{"formula": "amorphous In-Zn oxide (In:Zn = 1:5)", "case": "O atom (bonded to 4 Zn; 3.06 Å from the defect) (the lower in shift of 2 such) at an O vacancy holding one H (charge -1; as H on metal; the missing O was bonded to 2 In and 2 Zn; nearest metals Zn at 1.8 Å, Zn at 2.0 Å, In at 2.3 Å, In at 2.7 Å and Zn at 3.4 Å)", "xc": "DFT (r2SCAN)", "remark": "not checked against measurements; a learned potential made the glass; it may ionize in a larger cell; metals trap two of the electrons, and in HSE06 such forms are almost never as stable as charge +1; without the cell's charged background, about 0.2 eV higher per unit of positive charge; with the core hole its sign may differ", "O 1s XPS binding energy shift (initial-state approximation) referenced to the mean of all O sites in the defect-free film [eV]": 0.12, "O 1s binding energy shift in the initial-state approximation, relative to the same atom without the defect [eV]": 0.04}
{"formula": "a-In–Ga–Zn–O with cation ratio In:Ga:Zn = 3:2:1", "case": "O atom (bonded to 2 In and 1 Ga; 2.48 Å from the defect) at an O vacancy holding two H (charge 0; as two H on metals; the missing O was bonded to 3 In and 1 Ga; nearest metals In at 2.1 Å, Ga at 2.2 Å, In at 2.4 Å, In at 2.4 Å and Ga at 3.7 Å)", "xc": "DFT (r2SCAN)", "remark": "not checked against measurements; a learned potential made the glass; with the core hole its sign may differ", "O 1s XPS binding energy shift (initial-state approximation) referenced to the mean of all O sites in the defect-free film [eV]": -0.62, "O 1s binding energy shift in the initial-state approximation, relative to the same atom without the defect [eV]": 0.01}
{"formula": "amorphous indium gallium oxide with an atomic In:Ga ratio of 3:1", "case": "O atom (bonded to 2 In and 1 Ga; 3.65 Å from the defect) at an O vacancy holding one H (charge +1; as H on metal; the missing O was bonded to 3 In and 1 Ga; nearest metals Ga at 2.0 Å, In at 2.1 Å, In at 2.2 Å, In at 2.4 Å and In at 3.6 Å)", "xc": "DFT (r2SCAN)", "remark": "not checked against measurements; a learned potential made the glass; without the cell's charged background, about 0.2 eV higher per unit of positive charge; with the core hole its sign may differ", "O 1s XPS binding energy shift (initial-state approximation) referenced to the mean of all O sites in the defect-free film [eV]": -0.14, "O 1s binding energy shift in the initial-state approximation, relative to the same atom without the defect [eV]": -0.03}
{"formula": "amorphous Ga-Zn oxide (Ga:Zn = 1:5)", "case": "O atom (bonded to 1 Ga and 3 Zn; 3.87 Å from the defect) at an O vacancy (charge +2; the missing O was bonded to 4 Zn; nearest metals Zn at 1.9 Å, Zn at 2.0 Å, Zn at 2.3 Å, Zn at 2.4 Å and Ga at 2.9 Å)", "xc": "DFT (r2SCAN)", "remark": "not checked against measurements; a learned potential made the glass; without the cell's charged background, about 0.2 eV higher per unit of positive charge; with the core hole its sign may differ", "O 1s XPS binding energy shift (initial-state approximation) referenced to the mean of all O sites in the defect-free film [eV]": 0.36, "O 1s binding energy shift in the initial-state approximation, relative to the same atom without the defect [eV]": 0.10}
{"formula": "a-In–Ga–Zn–O with cation ratio In:Ga:Zn = 5:1:3", "case": "O atom (bonded to 3 In and 1 Zn; 2.94 Å from the defect) at an O vacancy holding one H (charge +1; as H on metal; the missing O was bonded to 2 In and 2 Zn; nearest metals Zn at 1.8 Å, In at 2.2 Å, In at 2.2 Å, Zn at 2.9 Å and Zn at 3.5 Å)", "xc": "DFT (r2SCAN)", "remark": "not checked against measurements; a learned potential made the glass; without the cell's charged background, about 0.2 eV higher per unit of positive charge; with the core hole its sign may differ", "O 1s XPS binding energy shift (initial-state approximation) referenced to the mean of all O sites in the defect-free film [eV]": 0.25, "O 1s binding energy shift in the initial-state approximation, relative to the same atom without the defect [eV]": 0.10}
{"formula": "a-In–Ga–Zn–O with cation ratio In:Ga:Zn = 10:1:1", "case": "O atom (bonded to 3 In and 1 Ga; 3.53 Å from the defect) at interstitial H (charge -1; as H on metal; nearest metals In at 1.8 Å, Ga at 2.3 Å, In at 2.9 Å, In at 2.9 Å and In at 3.7 Å)", "xc": "DFT (r2SCAN)", "remark": "not checked against measurements; a learned potential made the glass; usually not the lowest form at this charge; without the cell's charged background, about 0.2 eV higher per unit of positive charge; with the core hole its sign may differ", "O 1s XPS binding energy shift (initial-state approximation) referenced to the mean of all O sites in the defect-free film [eV]": 0.37, "O 1s binding energy shift in the initial-state approximation, relative to the same atom without the defect [eV]": -0.11}
{"formula": "amorphous indium gallium oxide with an atomic In:Ga ratio of 1:1", "case": "O atom (bonded to 3 Ga; 2.72 Å from the defect) at an O vacancy with one H 3.7 Å away (charge -1; as H on metal; the missing O was bonded to 1 In and 2 Ga; the metals nearest to the vacant site are In at 1.5 Å, In at 2.0 Å, In at 2.4 Å, In at 3.3 Å and Ga at 3.3 Å)", "xc": "DFT (r2SCAN)", "remark": "not checked against measurements; a learned potential made the glass; it may ionize in a larger cell; metals trap two of the electrons, and in HSE06 such forms are almost never as stable as charge +1; without the cell's charged background, about 0.2 eV higher per unit of positive charge; with the core hole its sign may differ", "O 1s XPS binding energy shift (initial-state approximation) referenced to the mean of all O sites in the defect-free film [eV]": 0.36, "O 1s binding energy shift in the initial-state approximation, relative to the same atom without the defect [eV]": -0.03}
{"formula": "amorphous InGaZnO4 (a-InGaZnO4)", "case": "O atom (bonded to 1 In, 1 Ga and 1 Zn; 2.73 Å from the defect) at an O vacancy holding one H (charge -1; as H on metal; the missing O was bonded to 1 In, 2 Ga and 1 Zn; nearest metals Ga at 1.5 Å, Zn at 1.7 Å, In at 2.4 Å, Ga at 2.5 Å and Ga at 2.9 Å)", "xc": "DFT (r2SCAN)", "remark": "not checked against measurements; a learned potential made the glass; it may ionize in a larger cell; metals trap two of the electrons, and in HSE06 such forms are almost never as stable as charge +1; without the cell's charged background, about 0.2 eV higher per unit of positive charge; with the core hole its sign may differ", "O 1s XPS binding energy shift (initial-state approximation) referenced to the mean of all O sites in the defect-free film [eV]": -0.38, "O 1s binding energy shift in the initial-state approximation, relative to the same atom without the defect [eV]": -0.21}
{"formula": "a-In–Ga–Zn–O with cation ratio In:Ga:Zn = 1:1:4", "case": "O atom (bonded to 2 In and 2 Zn; 3.38 Å from the defect) at an O vacancy (charge 0; the missing O was bonded to 1 In, 1 Ga and 2 Zn; nearest metals Ga at 1.6 Å, Zn at 1.7 Å, In at 2.1 Å, Zn at 2.6 Å and Ga at 3.3 Å)", "xc": "DFT (r2SCAN)", "remark": "not checked against measurements; a learned potential made the glass; with the core hole its sign may differ", "O 1s XPS binding energy shift (initial-state approximation) referenced to the mean of all O sites in the defect-free film [eV]": 0.07, "O 1s binding energy shift in the initial-state approximation, relative to the same atom without the defect [eV]": 0.05}
{"formula": "amorphous In-Ga-Zn oxide (In:Ga:Zn = 1:3:6)", "case": "O atom (bonded to 1 Ga and 2 Zn; 3.86 Å from the defect) at interstitial H (charge +1; as a hydroxyl; nearest metals Zn at 2.4 Å, Zn at 2.4 Å, Zn at 2.5 Å, Ga at 2.6 Å and Zn at 2.6 Å)", "xc": "DFT (r2SCAN)", "remark": "not checked against measurements; a learned potential made the glass; without the cell's charged background, about 0.2 eV higher per unit of positive charge; with the core hole its sign may differ", "O 1s XPS binding energy shift (initial-state approximation) referenced to the mean of all O sites in the defect-free film [eV]": -0.41, "O 1s binding energy shift in the initial-state approximation, relative to the same atom without the defect [eV]": -0.14}
{"formula": "amorphous indium zinc oxide with an atomic In:Zn ratio of 1:3", "case": "O atom (bonded to 2 In and 2 Zn; 3.63 Å from the defect) at an O vacancy holding one H (charge +1; as H on metal; the missing O was bonded to 3 In and 1 Zn; nearest metals In at 2.0 Å, In at 2.3 Å, Zn at 2.6 Å, In at 2.7 Å and In at 3.6 Å)", "xc": "DFT (r2SCAN)", "remark": "not checked against measurements; a learned potential made the glass; without the cell's charged background, about 0.2 eV higher per unit of positive charge; with the core hole its sign may differ", "O 1s XPS binding energy shift (initial-state approximation) referenced to the mean of all O sites in the defect-free film [eV]": 0.29, "O 1s binding energy shift in the initial-state approximation, relative to the same atom without the defect [eV]": 0.11}
{"formula": "a-In–Ga–Zn–O with cation ratio In:Ga:Zn = 1:4:1", "case": "O atom (bonded to 2 Ga and 1 Zn; 3.90 Å from the defect) at an O vacancy holding one H (charge -1; as H on metal; the missing O was bonded to 1 In, 1 Ga and 1 Zn; nearest metals Ga at 1.7 Å, In at 2.0 Å, Zn at 2.2 Å, Ga at 3.2 Å and Ga at 3.7 Å)", "xc": "DFT (r2SCAN)", "remark": "not checked against measurements; a learned potential made the glass; metals trap two of the electrons, and in HSE06 such forms are almost never as stable as charge +1; without the cell's charged background, about 0.2 eV higher per unit of positive charge; with the core hole its sign may differ", "O 1s XPS binding energy shift (initial-state approximation) referenced to the mean of all O sites in the defect-free film [eV]": -0.41, "O 1s binding energy shift in the initial-state approximation, relative to the same atom without the defect [eV]": 0.25}
{"formula": "amorphous indium zinc oxide with an atomic In:Zn ratio of 5:1", "case": "O atom (bonded to 3 In and 1 Zn; 3.63 Å from the defect) at an O vacancy (charge +2; the missing O was bonded to 3 In and 1 Zn; nearest metals In at 2.2 Å, In at 2.3 Å, Zn at 2.7 Å, In at 2.7 Å and In at 3.4 Å)", "xc": "DFT (r2SCAN)", "remark": "not checked against measurements; a learned potential made the glass; without the cell's charged background, about 0.2 eV higher per unit of positive charge; with the core hole its sign may differ", "O 1s XPS binding energy shift (initial-state approximation) referenced to the mean of all O sites in the defect-free film [eV]": -0.03, "O 1s binding energy shift in the initial-state approximation, relative to the same atom without the defect [eV]": 0.03}
{"formula": "amorphous gallium zinc oxide with an atomic Ga:Zn ratio of 2:1", "case": "O atom (bonded to 2 Ga and 1 Zn; 3.98 Å from the defect) at interstitial H (charge -1; as a hydroxyl; nearest metals Ga at 2.4 Å, Zn at 2.5 Å, Zn at 3.1 Å, Ga at 3.1 Å and Zn at 3.2 Å)", "xc": "DFT (r2SCAN)", "remark": "not checked against measurements; a learned potential made the glass; it may ionize in a larger cell; metals trap two of the electrons; without the cell's charged background, about 0.2 eV higher per unit of positive charge; with the core hole its sign may differ", "O 1s XPS binding energy shift (initial-state approximation) referenced to the mean of all O sites in the defect-free film [eV]": -0.14, "O 1s binding energy shift in the initial-state approximation, relative to the same atom without the defect [eV]": 0.06}
{"formula": "a-In–Ga–Zn–O with cation ratio In:Ga:Zn = 1:3:2", "case": "O atom (bonded to 2 Ga and 2 Zn; 3.56 Å from the defect) at interstitial H (charge -1; as a hydroxyl; nearest metals Zn at 2.7 Å, Ga at 2.7 Å, Ga at 2.9 Å, In at 2.9 Å and Ga at 3.2 Å)", "xc": "DFT (r2SCAN)", "remark": "not checked against measurements; a learned potential made the glass; metals trap two of the electrons, and in HSE06 such forms are almost never as stable as charge +1; without the cell's charged background, about 0.2 eV higher per unit of positive charge; with the core hole its sign may differ", "O 1s XPS binding energy shift (initial-state approximation) referenced to the mean of all O sites in the defect-free film [eV]": 0.99, "O 1s binding energy shift in the initial-state approximation, relative to the same atom without the defect [eV]": 0.06}
{"formula": "amorphous indium gallium oxide with an atomic In:Ga ratio of 1:2", "case": "O atom (of a hydroxyl; neighbours Ga at 1.94 Å (which has 4 O), Ga at 2.04 Å (6 O), In at 2.46 Å (3 O); H at 0.982 Å; 0.98 Å from the defect) at interstitial H (charge -1; as a hydroxyl; nearest metals Ga at 2.5 Å, Ga at 2.6 Å, In at 2.9 Å, In at 3.1 Å and Ga at 3.3 Å)", "xc": "DFT (r2SCAN)", "remark": "not checked against measurements; a learned potential made the glass; it may ionize in a larger cell; metals trap two of the electrons, and in HSE06 such forms are almost never as stable as charge +1; without the cell's charged background, about 0.2 eV higher per unit of positive charge; with the core hole its sign may differ", "O 1s XPS binding energy shift (initial-state approximation) referenced to the mean of all O sites in the defect-free film [eV]": 1.25, "O 1s binding energy shift in the initial-state approximation, relative to the same atom without the defect [eV]": 1.34}
{"formula": "amorphous In-Ga oxide (In:Ga = 2:1)", "case": "O atom (bonded to 1 In and 2 Ga; 2.45 Å from the defect) at an O vacancy holding two H (charge 0; as two H on metals; the missing O was bonded to 2 In and 2 Ga; nearest metals In at 1.9 Å, Ga at 2.1 Å, In at 2.1 Å, Ga at 2.9 Å and Ga at 3.4 Å)", "xc": "DFT (r2SCAN)", "remark": "not checked against measurements; a learned potential made the glass; includes a lasting rearrangement of the glass; with the core hole its sign may differ", "O 1s XPS binding energy shift (initial-state approximation) referenced to the mean of all O sites in the defect-free film [eV]": -0.16, "O 1s binding energy shift in the initial-state approximation, relative to the same atom without the defect [eV]": -0.32}
{"formula": "a-In–Ga–Zn–O with cation ratio In:Ga:Zn = 2:1:2", "case": "O atom (bonded to 3 In and 1 Zn; 3.98 Å from the defect) at interstitial H (charge -1; as a hydroxyl; nearest metals Zn at 2.6 Å, In at 2.6 Å, In at 2.9 Å, In at 2.9 Å and In at 3.0 Å)", "xc": "DFT (r2SCAN)", "remark": "not checked against measurements; a learned potential made the glass; it may ionize in a larger cell; metals trap two of the electrons, and in HSE06 such forms are almost never as stable as charge +1; without the cell's charged background, about 0.2 eV higher per unit of positive charge; with the core hole its sign may differ", "O 1s XPS binding energy shift (initial-state approximation) referenced to the mean of all O sites in the defect-free film [eV]": 0.13, "O 1s binding energy shift in the initial-state approximation, relative to the same atom without the defect [eV]": 0.02}
{"formula": "amorphous indium zinc oxide with an atomic In:Zn ratio of 2:1", "case": "O atom (bonded to 3 In and 1 Zn; 3.97 Å from the defect) at an O vacancy holding one H (charge -1; as H on metal; the missing O was bonded to 3 In; nearest metals In at 1.8 Å, In at 2.1 Å, In at 2.7 Å, In at 3.5 Å and In at 3.6 Å)", "xc": "DFT (r2SCAN)", "remark": "not checked against measurements; a learned potential made the glass; it may ionize in a larger cell; metals trap two of the electrons, and in HSE06 such forms are almost never as stable as charge +1; without the cell's charged background, about 0.2 eV higher per unit of positive charge; with the core hole its sign may differ", "O 1s XPS binding energy shift (initial-state approximation) referenced to the mean of all O sites in the defect-free film [eV]": 0.03, "O 1s binding energy shift in the initial-state approximation, relative to the same atom without the defect [eV]": -0.02}
{"formula": "a-In–Ga–Zn–O with cation ratio In:Ga:Zn = 1:2:1", "case": "O atom (bonded to 3 Ga and 1 Zn; 3.76 Å from the defect) at interstitial H (charge -1; as a hydroxyl; nearest metals Zn at 2.2 Å, Ga at 2.2 Å, In at 2.7 Å, Zn at 2.8 Å and Ga at 3.1 Å)", "xc": "DFT (r2SCAN)", "remark": "not checked against measurements; a learned potential made the glass; metals trap two of the electrons, and in HSE06 such forms are almost never as stable as charge +1; without the cell's charged background, about 0.2 eV higher per unit of positive charge; with the core hole its sign may differ", "O 1s XPS binding energy shift (initial-state approximation) referenced to the mean of all O sites in the defect-free film [eV]": 0.62, "O 1s binding energy shift in the initial-state approximation, relative to the same atom without the defect [eV]": 0.04}
{"formula": "a-In–Ga–Zn–O with cation ratio In:Ga:Zn = 2:1:3", "case": "O atom (bonded to 1 In, 1 Ga and 2 Zn; 3.71 Å from the defect) at interstitial H (charge +1; as a hydroxyl; nearest metals Zn at 2.4 Å, Zn at 2.5 Å, In at 2.5 Å, Ga at 2.7 Å and In at 2.7 Å)", "xc": "DFT (r2SCAN)", "remark": "not checked against measurements; a learned potential made the glass; includes a lasting rearrangement of the glass; without the cell's charged background, about 0.2 eV higher per unit of positive charge; with the core hole its sign may differ", "O 1s XPS binding energy shift (initial-state approximation) referenced to the mean of all O sites in the defect-free film [eV]": 0.23, "O 1s binding energy shift in the initial-state approximation, relative to the same atom without the defect [eV]": 0.01}
{"formula": "amorphous gallium zinc oxide with an atomic Ga:Zn ratio of 5:1", "case": "O atom (bonded to 2 Ga and 1 Zn; 3.90 Å from the defect) at interstitial H (charge -1; as a hydroxyl; nearest metals Ga at 2.3 Å, Zn at 2.4 Å, Ga at 2.6 Å, Ga at 3.1 Å and Zn at 3.2 Å)", "xc": "DFT (r2SCAN)", "remark": "not checked against measurements; a learned potential made the glass; metals trap two of the electrons; without the cell's charged background, about 0.2 eV higher per unit of positive charge; with the core hole its sign may differ", "O 1s XPS binding energy shift (initial-state approximation) referenced to the mean of all O sites in the defect-free film [eV]": -0.06, "O 1s binding energy shift in the initial-state approximation, relative to the same atom without the defect [eV]": 0.03}
{"formula": "amorphous In-Zn oxide (In:Zn = 1:2)", "case": "O atom (bonded to 1 In and 2 Zn; 3.68 Å from the defect) at an O vacancy holding one H (charge -1; as H on metal; the missing O was bonded to 2 In and 2 Zn; nearest metals Zn at 1.9 Å, In at 2.1 Å, In at 2.3 Å, Zn at 2.7 Å and Zn at 3.2 Å)", "xc": "DFT (r2SCAN)", "remark": "not checked against measurements; a learned potential made the glass; it may ionize in a larger cell; metals trap two of the electrons, and in HSE06 such forms are almost never as stable as charge +1; without the cell's charged background, about 0.2 eV higher per unit of positive charge; with the core hole its sign may differ", "O 1s XPS binding energy shift (initial-state approximation) referenced to the mean of all O sites in the defect-free film [eV]": -0.35, "O 1s binding energy shift in the initial-state approximation, relative to the same atom without the defect [eV]": -0.04}
{"formula": "amorphous In-Ga-Zn oxide (In:Ga:Zn = 3:1:2)", "case": "O atom (bonded to 2 In and 2 Zn; 3.76 Å from the defect) at an O vacancy with one H 4.4 Å away (charge -1; as H on metal; the missing O was bonded to 3 In; the metals nearest to the vacant site are In at 1.5 Å, In at 2.2 Å, Ga at 2.5 Å, In at 2.7 Å and In at 3.5 Å)", "xc": "DFT (r2SCAN)", "remark": "not checked against measurements; a learned potential made the glass; it may ionize in a larger cell; metals trap two of the electrons, and in HSE06 such forms are almost never as stable as charge +1; includes a lasting rearrangement of the glass; without the cell's charged background, about 0.2 eV higher per unit of positive charge; with the core hole its sign may differ", "O 1s XPS binding energy shift (initial-state approximation) referenced to the mean of all O sites in the defect-free film [eV]": -0.11, "O 1s binding energy shift in the initial-state approximation, relative to the same atom without the defect [eV]": 0.04}
{"formula": "a-In–Ga–Zn–O with cation ratio In:Ga:Zn = 2:3:1", "case": "O atom (bonded to 1 In and 2 Ga; to 1 In and 2 Zn without the defect; 2.78 Å from the defect) at interstitial H (charge -1; as H on metal; nearest metals Zn at 1.6 Å, Zn at 1.8 Å, In at 2.6 Å, Ga at 3.1 Å and Ga at 3.4 Å)", "xc": "DFT (r2SCAN)", "remark": "not checked against measurements; a learned potential made the glass; usually not the lowest form at this charge; includes a lasting rearrangement of the glass; without the cell's charged background, about 0.2 eV higher per unit of positive charge; with the core hole its sign may differ", "O 1s XPS binding energy shift (initial-state approximation) referenced to the mean of all O sites in the defect-free film [eV]": -0.51, "O 1s binding energy shift in the initial-state approximation, relative to the same atom without the defect [eV]": -0.20}
{"formula": "amorphous In-Ga-Zn oxide (In:Ga:Zn = 3:1:1)", "case": "O atom (bonded to 3 In; 3.09 Å from the defect) at an O vacancy holding one H (charge -1; as H on metal; the missing O was bonded to 2 In, 1 Ga and 1 Zn; nearest metals Zn at 2.0 Å, Ga at 2.1 Å, In at 2.3 Å, In at 2.5 Å and In at 3.2 Å)", "xc": "DFT (r2SCAN)", "remark": "not checked against measurements; a learned potential made the glass; it may ionize in a larger cell; metals trap two of the electrons, and in HSE06 such forms are almost never as stable as charge +1; without the cell's charged background, about 0.2 eV higher per unit of positive charge; with the core hole its sign may differ", "O 1s XPS binding energy shift (initial-state approximation) referenced to the mean of all O sites in the defect-free film [eV]": -0.19, "O 1s binding energy shift in the initial-state approximation, relative to the same atom without the defect [eV]": 0.01}
{"formula": "amorphous Ga2O3", "case": "O atom (bonded to 3 Ga; 3.88 Å from the defect) at an O vacancy with one H 2.1 Å away (charge -1; as H on metal; the missing O was bonded to 3 Ga; the metals nearest to the vacant site are Ga at 1.4 Å, Ga at 1.6 Å, Ga at 2.2 Å, Ga at 3.2 Å and Ga at 3.6 Å)", "xc": "DFT (r2SCAN)", "remark": "not checked against measurements; a learned potential made the glass; metals trap two of the electrons; without the cell's charged background, about 0.2 eV higher per unit of positive charge; with the core hole its sign may differ", "O 1s XPS binding energy shift (initial-state approximation) referenced to the mean of all O sites in the defect-free film [eV]": 0.15, "O 1s binding energy shift in the initial-state approximation, relative to the same atom without the defect [eV]": -0.12}
{"formula": "amorphous Ga-Zn oxide (Ga:Zn = 1:1)", "case": "O atom (bonded to 3 Ga; 2.85 Å from the defect) at an O vacancy holding one H (charge +1; as H on metal; the missing O was bonded to 2 Ga and 1 Zn; nearest metals Ga at 1.8 Å, Zn at 2.1 Å, Ga at 2.8 Å, Zn at 2.9 Å and Ga at 3.2 Å)", "xc": "DFT (r2SCAN)", "remark": "not checked against measurements; a learned potential made the glass; without the cell's charged background, about 0.2 eV higher per unit of positive charge; with the core hole its sign may differ", "O 1s XPS binding energy shift (initial-state approximation) referenced to the mean of all O sites in the defect-free film [eV]": 0.57, "O 1s binding energy shift in the initial-state approximation, relative to the same atom without the defect [eV]": 0.07}
{"formula": "amorphous In2O3 (a-In2O3)", "case": "O atom (bonded to 3 In; 2.77 Å from the defect) at interstitial H (charge -1; as H on metal; nearest metals In at 1.9 Å, In at 2.1 Å, In at 2.9 Å, In at 3.3 Å and In at 3.4 Å)", "xc": "DFT (r2SCAN)", "remark": "not checked against measurements; a learned potential made the glass; usually not the lowest form at this charge; without the cell's charged background, about 0.2 eV higher per unit of positive charge; with the core hole its sign may differ", "O 1s XPS binding energy shift (initial-state approximation) referenced to the mean of all O sites in the defect-free film [eV]": -0.23, "O 1s binding energy shift in the initial-state approximation, relative to the same atom without the defect [eV]": -0.35}
{"formula": "amorphous indium gallium oxide with an atomic In:Ga ratio of 1:5", "case": "O atom (bonded to 3 Ga; 3.74 Å from the defect) at an O vacancy with one H 2.8 Å away (charge -1; as H on metal; the missing O was bonded to 3 Ga; the metals nearest to the vacant site are Ga at 1.5 Å, Ga at 1.7 Å, Ga at 2.2 Å, Ga at 3.2 Å and Ga at 3.3 Å)", "xc": "DFT (r2SCAN)", "remark": "not checked against measurements; a learned potential made the glass; metals trap two of the electrons, and in HSE06 such forms are almost never as stable as charge +1; without the cell's charged background, about 0.2 eV higher per unit of positive charge; with the core hole its sign may differ", "O 1s XPS binding energy shift (initial-state approximation) referenced to the mean of all O sites in the defect-free film [eV]": 0.12, "O 1s binding energy shift in the initial-state approximation, relative to the same atom without the defect [eV]": 0.33}
{"formula": "amorphous indium zinc oxide with an atomic In:Zn ratio of 1:1", "case": "O atom (bonded to 2 In and 2 Zn; 3.68 Å from the defect) at an O vacancy (charge +2; the missing O was bonded to 1 In and 3 Zn; nearest metals In at 1.9 Å, Zn at 2.2 Å, Zn at 2.6 Å, Zn at 3.0 Å and Zn at 3.3 Å)", "xc": "DFT (r2SCAN)", "remark": "not checked against measurements; a learned potential made the glass; includes a lasting rearrangement of the glass; without the cell's charged background, about 0.2 eV higher per unit of positive charge; with the core hole its sign may differ", "O 1s XPS binding energy shift (initial-state approximation) referenced to the mean of all O sites in the defect-free film [eV]": -0.01, "O 1s binding energy shift in the initial-state approximation, relative to the same atom without the defect [eV]": 0.21}